Simulation summary

compound & system & functional & remark & initial-state O 1s binding-energy shift (relative to its element's mean in the defect-free film) [eV] & initial-state O 1s binding-energy shift (relative to the same atom without the defect) [eV] \\
\hline
amorphous InGaZnO4 (cooled at 3 K/ps) & O atom (bonded to 2 In, 1 Ga and 1 Zn; 3.00 Å from the defect) at interstitial H (charge -1; as a hydroxyl; nearest metals Ga at 2.4 Å, Ga at 2.4 Å, In at 2.6 Å, In at 2.7 Å and In at 2.9 Å) & r²SCAN & not checked against measurements; a learned potential made the glass; metals trap two of the electrons, and in HSE06 such forms are almost never as stable as charge +1; without the cell's charged background, about 0.2 eV higher per unit of positive charge; with the core hole its sign may differ & 0.08 & -0.40 \\